crystal	space group	case	theory	remark	result
AlCu₂InSe₄	I-4	Se vacancy defect	DD-RSH-CAM	-	trap level Et − Ev (+2/0) 0.53 eV; trap depth Ec − Et (+2/0) 1.50 eV
alumotantite (AlO₄Ta)	-	Ta antisite on the Al site	DD-RSH-CAM	further charges may be stable	trap level Et − Ev (+2/0) 4.93 eV; trap depth Ec − Et (+2/0) 1.24 eV; trap level Et − Ev (0/−2) 5.37 eV; trap depth Ec − Et (0/−2) 0.80 eV
barytocalcite BaC₂CaO₆	-	interstitial Ca	r2SCAN with HSE06 band edges	further charges may be stable	trap level Et − Ev (+2/+1) 3.53 eV; trap depth Ec − Et (+2/+1) 3.19 eV; trap level Et − Ev (+1/0) 4.08 eV; trap depth Ec − Et (+1/0) 2.64 eV
Ca₃Ga₂N₄	C2/c	N antisite on the Ga site	r2SCAN with HSE06 band edges	-	trap level Et − Ev (+2/0) 0.95 eV; trap depth Ec − Et (+2/0) 2.23 eV; trap level Et − Ev (−3/−4) 2.91 eV; trap depth Ec − Et (−3/−4) 0.27 eV
orthorhombic inverse perovskite OSiSr₃	-	Li dopant on a Sr site, crystallographic site 8d, x/a = 0.22, y/b = 0.03, z/c = 0.72	DD-RSH-CAM	-	trap level Et − Ev (0/−1) 0.00 eV; trap depth Ec − Et (0/−1) 0.65 eV
HfO₄Zr	Pc	Y-Y pair (Y_Hf–Y_Zr), ordered mixed crystal	PBE0	the host may rearrange around Y_Hf–Y_Zr(+2); the host may rearrange around Y_Hf–Y_Zr(+1)	trap level Et − Ev (+2/+1) 0.82 eV
GeLi₄O₄	Cmcm	Li vacancy defect, 8g site at (0.15, 0.27, 0.25)	HSE06 hybrid DFT	further charges may be stable	trap level Et − Ev (0/−1) 0.73 eV; trap depth Ec − Et (0/−1) 5.47 eV
CdMg₃Te₄	P-43m	Mg vacancy defect	HSE06 hybrid DFT	further charges may be stable	trap level Et − Ev (+2/0) 0.63 eV; trap depth Ec − Et (+2/0) 2.12 eV; trap level Et − Ev (0/−2) 1.06 eV; trap depth Ec − Et (0/−2) 1.70 eV
pre-perovskite PbTiO3	I4/m	Tl on Pb's site	r2SCAN with HSE06 band edges	-	trap level Et − Ev (+1/−1) 1.13 eV; trap depth Ec − Et (+1/−1) 2.38 eV
Au₂F₈Zn	P2₁/c	Zn antisite on the Au site	r2SCAN with HSE06 band edges	further charges may be stable	trap level Et − Ev (0/−1) 2.29 eV; trap depth Ec − Et (0/−1) 1.63 eV
K2UO4	I4/mmm	Ba on K's site	r2SCAN with HSE06 band edges	-	trap level Et − Ev (+1/0) 2.84 eV; trap depth Ec − Et (+1/0) 1.08 eV
N₂SiSr	P2₁/c	Fe dopant on a Sr site	r2SCAN with HSE06 band edges	-	trap level Et − Ev (+1/0) 0.48 eV; trap depth Ec − Et (+1/0) 3.60 eV; trap level Et − Ev (0/−1) 2.39 eV; trap depth Ec − Et (0/−1) 1.68 eV; trap level Et − Ev (−1/−3) 3.70 eV; trap depth Ec − Et (−1/−3) 0.37 eV